DFT results

Within hybrid DFT (HSE06), delafossite AgO2Sc is found to have a volume of 13.8 Å³/atom.

Ta3Ti3WIr5 (space group Cmm2) (1 + 1 superlattice) was studied in DFT (LDA) (remark: doubtful: it includes the strain energy of another functional's geometry), where its energy of formation equals -0.61 eV/atom.

Ru2Ta5V5 (space group Pmmm) (1 + 1 superlattice) was studied in DFT (PBEsol), where its energy of formation equals -0.13 eV/atom.

Within DFT (r2SCAN), C3N6Y2 (space group C2/m) is found to have a lattice constant a of 14.29 Å, a lattice constant b of 3.775 Å, a lattice constant c of 5.224 Å, a density of 3.528 g/cm³, a mean distance to the nearest neighbour of 1.426 Å and a β of the conventional cell of 95.91 °.

Ru2CoNi2Al3 (space group R3m) was studied in vdW-DF-cx, where its density of states within about 0.4 eV of the Fermi level equals 0.770 states/eV per atom, its spin polarisation near the Fermi level equals -35.57 % and its largest spin moment on one atom equals 1.604 μB.

Within optB88-vdW, RbZnAs (space group P63/mmc) is found to have an energy of formation of -0.52 eV/atom.

scheelite-type BaWO4 (space group I41/a) was studied in rSCAN (remark: doubtful: it includes the strain energy of another functional's geometry), where its energy of formation equals -2.88 eV/atom. Measurements on it find a formation enthalpy of -1703 kJ/mol (298 K).

Within hybrid DFT (HSE06), Si4N4SO (space group Cm) (remark: doubtful) is found to have a hole mass (harmonic mean over directions) of 2.511 m_e.